Simulation summary

intermetallic PdPtZn2 (P4/mmm, #123) / DFT (PBEsol) / magnetic moment per atom: 0.00 μ_B/atom
CaGeTe2 (R-3m, #166) / r²SCAN+rVV10 / magnetic moment per atom: 0.00 μ_B/atom
GaBa2SbS5 (Pnma, #62) / r²SCAN+rVV10 / magnetic moment per atom: 0.00 μ_B/atom
TiBa2PoO6 (R-3, #148) / HSE06 hybrid DFT / magnetic moment per atom: 0.00 μ_B/atom
YC2H (Cmcm, #63) / r2SCAN meta-GGA / magnetic moment per atom: 0.00 μ_B/atom
thorium copper silicide (ThCuSi) (P63/mmc, #194) / r²SCAN+rVV10 / magnetic moment per atom: 0.16 μ_B/atom
LaYRu4B4 (F222) / r2SCAN meta-GGA / magnetic moment per atom: 0.00 μ_B/atom
MgSn3Te4 (Pm-3m) / r2SCAN meta-GGA / magnetic moment per atom: 0.00 μ_B/atom